Computed values

At the r2SCAN+rVV10 level, the reaction Hf(OtBu)4 → C16H35HfO4* + H* (by C-H scission; Hf(OtBu)4 = tetrakis(tert-butoxo)hafnium) on clean Pt(111) (1.67 nm² cell) (remark: its electronic state is in doubt) shows a Bader partial charge on the reacting Pt atom in the transition-state structure of 0.02 e, a Bader partial charge on the reacting C atom in the transition-state structure of -0.11 e and a Bader partial charge on the reacting H atom in the transition-state structure of 0.10 e.